DFT results

| Formula | Symmetry | Theory | Shear modulus [GPa] | Young's modulus [GPa] |
|---|---|---|---|---|
| CuIr2Te4 | Fd-3m | r²SCAN | 30 | 80 |
| AlSb2Te | P4/mmm, no. 123 | r2SCAN+rVV10 | 27 | 70 |
| B4CrY | Pbam, no. 55 | r²SCAN | 211 | 471 |
| Rh2ScSn2 | Pmmn, no. 59 | r²SCAN | 57 | 150 |
| BeSc2Si3 | Fmmm, no. 69 | r²SCAN | 82 | 196 |
| Ga2Ge4O12 | P-1, no. 2 | r2SCAN+rVV10 | 36 | 88 |
| Cd2Mn3O8 | C2/m, no. 12 | r2SCAN+U | 57 | 153 |
| Ag4Mo5O17 | P-1, no. 2 | r²SCAN | 20 | 53 |
| Cu15Li2Pr2 | R-3m, no. 166 | r²SCAN | 35 | 94 |
| B2CaLaPt8 | P6/mmm, no. 191 | r²SCAN | 70 | 186 |
| magnesium germanium nitride | I-42d, no. 122 | r²SCAN | 87 | 222 |
| InTlZr2 | P4/mmm, no. 123 | r²SCAN | 50 | 128 |
| RbCd4As3 | R-3m | r2SCAN+rVV10 | 22 | 56 |
| Cs3Au3P2 | R-3m | r2SCAN+rVV10 | 8 | 22 |
| K2MgO2 | Ibam, no. 72 | r²SCAN | 16 | 44 |
| iron(II) titanate | Cc, no. 9 | r2SCAN+U | 72 | 190 |
| Cs4I6Mg | Im-3m, no. 229 | r2SCAN+rVV10 | 6 | 14 |
| Cu3Co3Te2O12 | I213 | r2SCAN+U | 60 | 160 |
| CaY2Te4 | Pnma | r²SCAN | 21 | 54 |
| BaGa2As2O7 | R32 | r²SCAN | 20 | 55 |
| C3N4Ti8 | P4_332, no. 212 | r2SCAN+rVV10 | 175 | 425 |
| OSe3Zn4 | P-43m, no. 215 | r²SCAN | 31 | 83 |
| AgCuSnTe3 | Cc, no. 9 | r2SCAN+rVV10 | 17 | 45 |
| silicon disulfide | P2_1/c, no. 14 | r2SCAN+rVV10 | 12 | 30 |
| AuBe3Os2 | P4/mmm, no. 123 | r²SCAN | 82 | 217 |
| Ga4MgMnSe8 | P-4, no. 81 | r2SCAN+rVV10 | 22 | 55 |
| potassium stannate | Pnma, no. 62 | r²SCAN | 25 | 64 |
| Ca4CoO6 | R-3c, no. 167 | r2SCAN+U | 70 | 176 |
| Rb2SnAs2O6 | P-3m1 | r2SCAN+rVV10 | 30 | 78 |
| La2NiO4 | P4_2/ncm, no. 138 | r2SCAN+U | 54 | 143 |
| PZT 75/25 | Pm, no. 6 | r²SCAN | 52 | 138 |
| Cu3Sc2 | I4/mmm, no. 139 | r²SCAN | 41 | 109 |